{"compound": "gaseous AlBr2I", "system": "name: dibromoiodoaluminium", "method": "G0W0@ωB97X-D3(BJ)//ωB97X-D3(BJ)", "remark": "not checked against measurements", "binding energy of occupied level 8, counted from the highest, with levels of like energy grouped [eV]": 21.6, "binding energy of occupied level 9, counted from the highest, with levels of like energy grouped [eV]": 24.4}
{"compound": "gaseous Mg(NCO)2", "system": "name: bis(isocyanato)magnesium", "method": "G0W0@ωB97X-D3(BJ)//ωB97X-D3(BJ)", "remark": "not checked against measurements", "binding energy of occupied level 8, counted from the highest, with levels of like energy grouped [eV]": 33.4}
{"compound": "gaseous ZnMeF", "system": "name: fluoro(methyl)zinc", "method": "G0W0@ωB97X-D3(BJ)//ωB97X-D3(BJ)", "remark": "not checked against measurements", "binding energy of occupied level 8, counted from the highest, with levels of like energy grouped [eV]": 34.3}
{"compound": "gaseous In(OEt)", "system": "name: ethoxoindium", "method": "G0W0@ωB97X-D3(BJ)//ωB97X-D3(BJ)", "remark": "not checked against measurements", "binding energy of occupied level 8, counted from the highest, with levels of like energy grouped [eV]": 19.7, "binding energy of occupied level 9, counted from the highest, with levels of like energy grouped [eV]": 23.4, "binding energy of occupied level 10, counted from the highest, with levels of like energy grouped [eV]": 24.2, "binding energy of occupied level 11, counted from the highest, with levels of like energy grouped [eV]": 24.3, "binding energy of occupied level 12, counted from the highest, with levels of like energy grouped [eV]": 29.2}